Computed values

an extra In atom in hydrogenated amorphous silicon, with 10% H, charge +3, Fermi level at mid-gap, mean over cells' lowest sites by PBEsol on r²SCAN geometries (remark: not checked against measurements; a learned potential made the glass; charge or spin leaves the guest in some cells) => solution energy (against bulk In) 1.40 eV, solution energy (against a free In atom) -1.33 eV
Mo_i in amorphous Ru46W28N26, relaxation started from the biggest holes in the network, averaged over sites by r2SCAN (remark: not checked against measurements; a learned potential made the glass) => solution energy (against bulk Mo) 0.27 eV
trigonal V2N in P-31m, #162, H_i defect, lowest-energy site, H coordinated by 6 V and 2 N, relative to gas-phase H2 by r2SCAN (remark: not checked against measurements) => solution energy (without zero-point energy) -0.08 eV, solution energy (with zero-point energy) -0.04 eV
P2O5-SiO2 glass with an atomic ratio Si:P of 8:1 (model composition Si32P4O74), one CO molecule, lowest-energy site in one cell, centered 2.76 Å from the nearest atom of the pristine glass, shortest contact C–O 2.68 Å by rev-vdW-DF2 on r²SCAN+rVV10 geometries (remark: not checked against measurements; the glass is a bond-switching model) => solution energy (from the free gas, negative if bound) -0.18 eV